ordered W0.25Mo0.75S1.75Se0.25 [P3m1], neutral S vacancy (site 2 of 7), 48-atom cell, chemical potentials of the pure elements by PBE+D3(BJ) -> defect formation enthalpy ΔH_f 3.53 eV
(111) cubic lead fluoride surface, 13.6 Å thick film by HSE06@PBE -> calculated smallest valence-to-conduction band gap at the same k-point 5.718 eV [experiment: bulk PbF2 (cubic, Fm-3m): band gap 5.0 eV]
In2PSb [P3m1] by DFT-PBEsol (remark: doubtful) -> elastic stiffness constant C44 18.96 GPa, VRH Poisson's ratio 0.305, longitudinal sound velocity v_l (polycrystalline) 3.921 km/s, polycrystalline shear wave velocity 2.078 km/s, elastic-constant Debye temperature T_D 223.0 K
(110) Pt1 Si1 V1 surface [F-43m], 6.1 Å thick film by DFT-PBEsol -> average nearest-neighbor distance ⟨d_NN⟩ 2.430 Å, slab thickness between the outermost nuclei 4.071 Å, shortest interatomic distance d_min 2.370 Å
Ge3 Pb1 Se6 Sn2, freestanding sheet by DFT-PBEsol (remark: doubtful) -> ionisation energy 4.66 eV
ordered Cd0.25Mg0.75O [Amm2] by DFT (LDA) -> calculated electronic band gap 1.74 eV
(100) t-zirconia surface, 9.1 Å thick film by DFT-HSE06 -> ionisation energy 6.02 eV
(101) La1 P2 Ru2 surface [I4/mmm], 11.3 Å thick film by DFT (LDA) -> mean density of states in a window of roughly ±0.2 eV centred on E_F 0.672 states/eV per atom
sodium nitrite [Imm2], neutral N vacancy, cell size N_atoms = 32 by DFT-PBE -> calculated highest occupied to lowest unoccupied eigenvalue gap 0.480 eV
CaC2-type lanthanum dicarbide by DFT-PBE -> mean density of states in a window of roughly ±0.2 eV centred on E_F 0.345 states/eV per atom, average electron speed at the Fermi level 7.210 10⁵ m/s
ordered Mg0.5Cd0.25Zn0.25O [C2/m], N replacing O (next to 1 Cd, 3 Mg and 2 Zn), N doping level: 6.25% by DFT-PBEsol (remark: doubtful) -> cell spin magnetic moment 0.999 μ_B, maximum spin magnetic moment on a single atom 0.362 μ_B
cubic ZnIn2S4 [Fd-3m] by SCAN -> conduction-band effective mass 0.14 m0